Calculations on W2Ru5ZnB2 (P4/mbm) with DFT-r2SCAN yield a mean Bader charge on tungsten atoms of 0.93 e, a mean Bader charge on ruthenium atoms of -0.38 e, a mean Bader charge on zinc atoms of 0.27 e and a mean Bader charge on boron atoms of -0.13 e.
With DFT-HSE06, we obtain for CaHgPb (P63/mmc) a computed band gap E_g of 0.00 eV.
With DFT-r2SCAN, we obtain for monoclinic Ca6 N1 Pt2 (No. 14) an E_form of -0.82 eV/atom.
With r2SCAN+rVV10, we obtain for monoclinic As1 Se2 Sn4 Te1 (No. 10) a shortest Sn–As bond length of 2.93 Å, a shortest Sn–Se bond length of 2.93 Å and a shortest Sn–Te bond length of 3.06 Å.
Calculations on Mg6In5Ge (P2/m) with DFT-r2SCAN yield a bandwidth of hyperbolic dispersion of 0.00 eV and a mean imaginary part of the interband dielectric function from 800 to 2500 nm of 36.
Calculations on tetragonal Cu1 Ga1 Mn1 O4 (No. 91) with r2SCAN+U yield a computed band gap E_g of 0.12 eV.
With r2SCAN+U shifted to the HSE06 gap, we obtain for triclinic Ge1 Li1 Mn2 O6 (No. 1) a zero-frequency electronic refractive index of 2.30, an ε_∞ of 5.30, a RI at 589 nm of 2.49, a long-wavelength refractive-index anisotropy of 0.131, a birefringence (λ = 589 nm) of 0.217 and an absorption threshold for vertical transitions at α = 1 μm⁻¹ of 2.27 eV.
With DFT-r2SCAN, we obtain for keutschite (AgCu₂AsS₄) a bulk/shear modulus ratio of 2.98, a longitudinal acoustic velocity of 4.79 km/s, a shear-wave speed c_s of 2.31 km/s, an average sound velocity of 2.59 km/s, a θ_D of 287 K and a minimum phonon thermal conductivity of 0.72 W/m-K.
Calculations on monoclinic Ag1 O5 Te1 V1 (No. 14) with DFT-r2SCAN yield an electron effective mass m* of 4.20 m_0.
With r2SCAN + spin-orbit coupling, we obtain for monoclinic Ac2 S6 Tl3 Y1 (No. 12) an energy separation of the spin-split valence bands of 0.00 meV, a coefficient α of the SOC-induced valence-band spin splitting of 0.00 eV Å, a conduction-band spin splitting Δ_c of 0.00 meV and a spin-splitting strength α in the conduction band of 0.00 eV Å.
With DFT-r2SCAN, we obtain for orthorhombic Ga3 Sr2 Zn1 (No. 69) a mean atomic volume of 25.6 Å3/atom.
Calculations on monoclinic Mo2 Pt3 Rh4 (No. 12) with DFT-r2SCAN yield an abs. cross section per particle volume (small sphere in water, 400–700 nm) of 7.3 μm²/μm³ and an abs. cross section per particle volume (small sphere in water, 700–1350 nm) of 2.2 μm²/μm³.
With r2SCAN+rVV10, we obtain for monoclinic ordered In₀.₅Al₀.₅I₂ (No. 11) an energy above the convex hull of 0.0 meV atom⁻¹, an atomisation energy per atom of 2.73 eV/atom, a density of 4.38 g/cc and a formation energy with SOC of -0.678 eV/atom.
Calculations on monoclinic C3 Ge3 V4 Zr2 (No. 15) with DFT-r2SCAN yield a mean Bader atomic volume of zirconium of 12.9 Å^3, a mean Bader atomic volume of vanadium of 9.4 Å^3, a mean Bader atomic volume of germanium of 19.7 Å^3 and a mean Bader atomic volume of carbon of 11.8 Å^3.
Calculations on monoclinic Hf1 O9 V3 (No. 9) with DFT-HSE06 yield a computed min. direct gap of 1.98 eV and a computed electronic band gap E_g with SOC included of 1.84 eV.
With DFT-r2SCAN, we obtain for orthorhombic La2 Pd5 Zn3 (No. 72) a reflectivity at 450 nm of 49 %, a reflectivity at 550 nm of 50 %, a reflectivity at 633 nm of 54 % and a reflectivity at 650 nm of 55 %.